DFT results

the reaction Ru(CH3C(O)CHC(CH2)O)(acac)* → Ru(acac)* + CH3C(O)CHC(CH2)O* on Al/Ru-terminated RuAl(110), acac: acetylacetonate by RPBE//rev-vdW-DF2 (remark: this method puts whole depositions too far uphill) -> reaction energy with each species adsorbed separately -0.41 eV
N2H4* → NH2NH* + H* on acac-precovered Mo(110) (2.3 acac/nm²), 1.75 nm² cell, acac: acetylacetonate by RPBE//rev-vdW-DF2 (remark: not checked against measurements; the layer has a lower arrangement that the search missed) -> reaction energy with each species adsorbed separately -0.66 eV
OCFO(ads) → CO2(ads) + F(ads) on the Ir(100) surface by rev-vdW-DF2 (remark: not checked against measurements) -> reaction energy with each species adsorbed separately 0.17 eV
α-cristobalite SiO2(101) slab terminated by 4.9 single Si–OH groups per nm² of surface, etch step (*O)SiF3 + HCl(g) + NH3(g) → *OH + NH3(g) + SiClF3(g) (HCl breaking the last Si-O back bond, with NH3 as the proton's relay; once the site has reacted with 2 HF), simulation box with 1.63 nm² in-plane area by HSE06-D3(BJ)//r2SCAN+rVV10 (remark: not checked against measurements) -> overall reaction energy (isolated reactants to isolated products) 0.56 eV, ΔE on going from isolated reactants to isolated products at the preferred site among those tested 0.38 eV, energy of the adsorbed products relative to the separated reactants -0.57 eV
reaction Rh(C2H4)2(acac)* + O* → Rh(C2H4)2* + CH3C(O)2CHC(CH3)O* on Rh(100), acac: acetylacetonate by rev-vdW-DF2 (remark: this method puts whole depositions too far uphill) -> reaction energy with each species adsorbed separately -0.16 eV